First-principles data

compound  space group  functional  modulus of elasticity in shear [GPa]  Young's modulus [GPa]
magnesium zinc arsenide (MgZn$_2$As$_2$)  P4$_2$/nmc, tetragonal  r2SCAN  30  78